Simulation summary

We ran BLYP on intermetallic Pt6AlGa (I-42m) (remark: doubtful: it includes the strain energy of another functional's geometry) and found that its energy of mixing from Pt3Al and Pt3Ga in the I4/mcm structure is 1.718 meV/atom.